When the O_{i} defect in baddeleyite-type hafnium dioxide (charge -1, spin 1/2, about C1 symmetry, nucleus: Hf with 8 O at 2.06 to 2.31 Å, 2.1 Å from the atom with the most spin) is calculated with HSE06 (remark: this charge is never the stable one; the isotropic part lacks core polarization), the smallest-magnitude principal value of the ¹⁷⁷Hf hyperfine tensor is -25.9 MHz, the principal component of A(¹⁷⁷Hf) with the second-largest magnitude is -26.4 MHz and the largest-magnitude principal value of the ¹⁷⁷Hf hyperfine tensor is -27.9 MHz.
We ran PBEsol (partly with r²SCAN force constants) + T-matrix and Boltzmann transport on a Bi-on-Al substitution in wurtzite aluminium nitride ([defect] = 1×10²⁰ cm⁻³, q = +2, ignoring scattering from mobile carriers) (remark: the same calculation in r2SCAN missed its lab check on dopants that give free carriers; from a small supercell, whose images affect the defect strongly) and found that its mean phonon-defect scattering rate at 2 THz (mass perturbation only) is 14 ns⁻¹, its mean phonon-defect scattering rate at 3 THz (mass perturbation only) is 390 ns⁻¹, its mean phonon-defect scattering rate at 4 THz (mass perturbation only) is 320 ns⁻¹, its mean phonon-defect scattering rate at 6 THz (mass perturbation only) is 67 ns⁻¹, its mean phonon-defect scattering rate at 8 THz (mass perturbation only) is 65 ns⁻¹ and its mean phonon-defect scattering rate at 12 THz (mass perturbation only) is 74 ns⁻¹.
When an ordered monolayer of the aminosilane C15H35NSi (O-H* + R-SiMe2(NMe2) → O-SiMe2R* + HNMe2, R = undecyl) on β-Si3N4(0001) with 6.0 OH and 6.0 NH per nm² (2 molecules per nm², 1 per cell) is calculated with r²SCAN+rVV10 on rev-vdW-DF2 geometries (remark: this kind of calculation missed its lab check; such changes were mostly too negative), the coating-induced work function change Δφ from the vacuum level shift under flat-band conditions is -1.01 eV.
We ran LAK on r²SCAN geometries on an O atom (bonded to 2 In and 2 Zn; 3.27 Å from the defect) at interstitial H (charge -1; as H on metal; nearest metals In at 1.9 Å, In at 1.9 Å, Ga at 3.2 Å, Ga at 3.2 Å and Zn at 3.3 Å) in amorphous InGaZnO4 of low density (4.75 g/cm³) (remark: such values missed their lab check; a learned potential made the glass; usually not the lowest form at this charge; includes a lasting rearrangement of the glass) and found that its nuclear quadrupole coupling constant C_Q of ¹⁷O is 3.67 MHz.
When the Zn_{Si}–C_{i} center in silicon-I (charge -1, spin 1/2, about C2v symmetry, nucleus: Si with 4 Si at 2.36 to 2.37 Å, 4.99 Å from the atom with the most spin, mean of 4 alike) is calculated with DD-PBE0 on HSE06 geometries (remark: a lower, rearranged state exists), the atomic spin population (Voronoi partitioning) is 0.002 electrons.
We ran r²SCAN on near-interfacial V_O in an amorphous Al2O3/InGa3Zn2O8 bilayer, both layers amorphous (1.2 Å into the amorphous Al2O3 from interface 1, at a site bonded to 2 Al + 1 Ga, Fermi level at the VBM of amorphous InGa3Zn2O8, against O2 molecules) (remark: one site in one model; includes a wider rearrangement of the stack; not converged with the cell's size; not checked against measurements) and found that its formation energy (q = +1) is 3.60 eV.
When Al(CH3CH(CH2)CH3)2F adsorbed on the Al-terminated γ-TiAl(110) surface is calculated with rev-vdW-DF2 (remark: this method missed its lab check on binding energies), the adsorption Gibbs free energy ΔG_ads(T, p) at T = 200 °C and p = 10 Pa, harmonic approximation is -0.23 eV, the adsorption Gibbs free energy ΔG_ads(T, p) at T = 300 °C and p = 10 Pa, harmonic approximation is 0.07 eV and the adsorption Gibbs free energy ΔG_ads(T, p) at T = 400 °C and p = 10 Pa, harmonic approximation is 0.37 eV.
When the Be + Co system (two neutral atoms in free space) (lowest electronic state found, relative to the separate atoms) is calculated with scalar-relativistic LDA (remark: not checked against measurements), the interatomic potential at 0.35 Å is 620.0 eV, the interatomic potential at 0.4 Å is 437.8 eV, the interatomic potential at 0.45 Å is 318.9 eV, the interatomic potential at 0.5 Å is 236.2 eV, the interatomic potential at 0.6 Å is 130.6 eV and the interatomic potential at 0.7 Å is 71.55 eV.
When anatase TiO2 with 1 Ti replaced by Mg plus 1 Mg interstitial per 16 f.u. (lowest arrangement found, stress-free, space group Pmm2, the ideal anatase cell's axes a ≤ b) is calculated with PBEsol (remark: not checked against measurements; the cell is polar, so this may be a frozen ferroelectric's response; includes local shifts around the defects), the ionic polarisation using formal charges is 2.8 μC/cm².
We ran r²SCAN on Hf-doped β-Ga2O3 (C2/m, 4.17% of Ga sites substituted, 1.6×10²¹ cm⁻³) (periodic array of neutral dopants, site beside 6 O, at the undoped r2SCAN lattice, site symmetry m, no spin-orbit coupling) (remark: the same calculation in HSE06 missed its lab check) and found that its calculated change in the gap between the host-like VBM and CBM on doping is 0.111 eV.
When the aqueous cleavage of the Si-O bond of Si(OH)3-OB(OH)3⁻ (a cluster model of borosilicate glass) by F⁻ (3 further explicit waters, etchant at 1 mol/L, associative path) is calculated with PBE0-D3(BJ)/SMD//B3LYP-D4 (remark: this method missed its lab check; in ωB97M-V/SMD it lies below a neighboring minimum, so is no barrier from that side; continuum solvation is poor at so high a charge), the ΔG of TS2 vs. separated reactants (H transfer, 25 °C) is 69.8 kJ mol⁻¹.
When the loss of O⁻ from RuO2Br on gas-phase electron attachment to leave neutral RuOBr is calculated with ωB97M-V//ωB97X-D3(BJ) (remark: not checked against measurements; unsure, as CCSD(T) disagrees; a ground state's spin is unsure), the 0 K thermochemical limit for the reaction is 3.15 eV.
We ran HSE06 on r²SCAN geometries on an O atom (bonded to 3 Ga; 3.02 Å from the defect) at an O vacancy holding two H (charge 0; as two H on metals; the missing O was bonded to 3 Ga; nearest metals Ga at 1.7 Å, Ga at 1.9 Å, Ga at 2.1 Å, Ga at 2.9 Å and Ga at 3.2 Å) in am-Ga2O3 (remark: such values missed their lab check; a learned potential made the glass) and found that its nuclear quadrupole coupling constant C_Q of ¹⁷O is 6.43 MHz.
When 3-layer MoSe2 with AbA BcB CaC stacking (sites lettered from the bottom, anions in capitals, doped by two symmetric gates, carriers at 300 K, atoms held fixed) is calculated with LDA (remark: not checked against measurements), the fraction of carriers in layer 1 from the bottom at a hole density of 0.3×10¹³ cm⁻² is 0.13, the fraction of carriers in layer 2 from the bottom at a hole density of 0.3×10¹³ cm⁻² is 0.57, the fraction of carriers in layer 3 from the bottom at a hole density of 0.3×10¹³ cm⁻² is 0.30, the carrier density in layer 1 from the bottom normalized to the total of 0.3×10¹³ electrons/cm² is 0.39, the carrier density in layer 2 from the bottom normalized to the total of 0.3×10¹³ electrons/cm² is 0.45 and the carrier density in layer 3 from the bottom normalized to the total of 0.3×10¹³ electrons/cm² is 0.16.
When the reaction CH3C(C)C(CH2)(CH3)O* + O* → CH3C(C)C(CH)(CH3)O* + OH* on Ru(0001) is calculated with harmonic transition-state theory on rev-vdW-DF2 (remark: this method missed its lab check on barriers), the log10(kf/s⁻¹) at 200 °C, per site at unit coverages is -2.7, the log10(kf/s⁻¹) at 300 °C, per site at unit coverages is 0.0, the log10(kf/s⁻¹) at 400 °C, per site at unit coverages is 2.0 and the log10 of the backward rate constant in site⁻¹ s⁻¹ at 300 °C and unit coverages is 4.7.
When the gas-phase reaction Si3H8 + H2O → SiH(SiH3)2(OH) + H2 is calculated with ωB97M(2)//PBE0-D3(BJ) (remark: not checked against measurements; the barrier from the reactants' complex may be much higher), the ΔH^‡ at 298 K for one step, referenced to isolated reactants is 154.8 kJ mol⁻¹.
We ran r²SCAN+rVV10//PBE0-D3(BJ) on the gas-phase reaction Al(N(CH3)2)2Cp → AlH(N(CH3)2)Cp + CH3NCH2 (remark: not checked against measurements) and found that its reaction enthalpy at 298 K is 152.4 kJ mol⁻¹.
We ran LDA on rutile-structured TiO2 with Ti-site Si substitution (1 in 8 f.u.) ((110) film clamped to the lattice of SnO2, space group P1, the ideal rutile cell's axes a ≤ b) (remark: not checked against measurements; for one orientation of the dopants; undoped rutile TiO2 comes out much too soft; includes local shifts around the defects) and found that its average Ti polar off-centering along a is 0.012 angstrom, its polar displacement parallel to b averaged over titanium sites is 0.043 angstrom and its average Ti polar off-centering along c is 0.076 angstrom.
We ran rev-vdW-DF2//r²SCAN+rVV10 on HfCl4 adsorbed on a full inhibitor layer of isopropanol (bound by iPrOH → C3H7O* + ½ H2; 4.0 per nm²) on W (110), bare (1.48 nm² cell) (remark: not checked against measurements; it binds more strongly between the inhibitors) and found that its adsorption energy for molecular (undissociated) adsorption, negative if favourable is -0.33 eV.
When surface-bound CCCHCO on silicon-terminated CoSi2(111) is calculated with rev-vdW-DF2 (remark: this method missed its lab check), the formation energy w.r.t. CH4(g) + H2O(g) + H2(g) is 6.56 eV.
When the removal of one oxygen atom from an isolated VOCl3 molecule to leave VCl3 is calculated with PBE0-D3(BJ)//ωB97X-D3(BJ) (remark: not checked against measurements), the 0 K bond dissociation energy is 5.22 eV.
When the reaction [C6H4N3]* + Ru(EtCp)2 → EtCp* + [C6H4N3]Ru(EtCp) (Ru(EtCp)2 = bis(ethylcyclopentadienyl)ruthenium) at a full inhibitor layer of benzotriazole (bound by benzotriazole + OH* → C6H4N3* + H2O; 2.1 per nm²), less one molecule per cell, on amorphous SiO2 with 4.1 OH per nm² (1.45 nm² cell, gas at 10 Pa) is calculated with transition-state theory on ωB97M-V//r²SCAN+rVV10 (remark: not checked against measurements; from a constrained structure, not a true saddle; one patch of a glass that a learned potential made; the reference layer relaxed to a lower form; the separated products may be too high; the slab has a lower form; with estimated vibrations), the log10 of net reaction events per site per second at 150 °C, disregarding competing reactions is -29.9, the log10 of net reaction events per site per second at 250 °C, disregarding competing reactions is -23.6 and the log10 of net reaction events per site per second at 350 °C, disregarding competing reactions is -19.3.
We ran r²SCAN+rVV10 on phenylphosphonic acid adsorbed on amorphous Al2O3 surface with an OH density of 7.2 nm⁻² (1.11 nm² cell) (remark: includes a surface proton's move; one patch of a glass that a learned potential made; the slab has a lower form) and found that its minimum interatomic distance between O of the adsorbed molecule and Al of the substrate surface is 1.84 angstrom, its minimum interatomic distance between H of the adsorbed molecule and O of the substrate surface is 1.29 angstrom, its relative lengthening of the molecule's most elongated O-H bond upon adsorption is 18 % and its q_Bader of the adsorbed molecule is -0.15 e.
We ran ωB97M-V//ωB97X-D3(BJ) on the loss of F⁻ from SbF2Br on gas-phase electron attachment to leave neutral SbFBr (remark: not checked against measurements) and found that its 0 K thermochemical limit for the reaction is 1.38 eV.